Computed values

r2SCAN predicts that MoCrSi2 [P21, No. 4] (biaxial ε_∥ = -1.6%, (001) plane) (remark: doubtful) has a total magnetic moment per atom of 0.44 μB per atom.
LDA gives Ga2AlAs3 [I-4m2, No. 119] an atomic volume of 22.5 Å^3/atom.
PBE predicts that Na3PSe3 [P213] has an average electron effective mass of 4.84 m_e.
GW (G₀W₀@PBE) predicts that BeZnO2 [P3m1, No. 156] (-0.5% [1-100] uniaxial strain) has a calculated min. direct gap of 4.029 eV.
GFN1-xTB (tight binding) predicts that GeC7 [P-6m2, No. 187] (at the lattice parameters of SiC7) has a DOS within ~0.2 eV of E_F of 0.094 states/eV per atom.
PBE gives WTa3N4 [P-3m1, No. 164] (at the lattice parameters of WMo3N4) a DOS within ~0.2 eV of E_F of 0.223 states/eV per atom.
LDA predicts that Ta2O5 (ditantalum pentoxide) [Cmmm, No. 65] has a largest Ta–ligand distance in the first coordination shell of 2.179 Å.
LDA gives SnC [R3m] (remark: doubtful: it includes the strain energy of another functional's geometry) a formation enthalpy of 1.28 eV atom⁻¹.